First-principles data

formula; symmetry; functional; remark; alloy formation enthalpy from the R3m parent compounds Zn₄S₃Te and Zn₄S₃Se [meV per atom]
monoclinic ordered ZnS₀.₇₅Te₀.₁₂₅Se₀.₁₂₅; Pm; N12; doubtful: it includes the strain energy of another functional's geometry; 1.559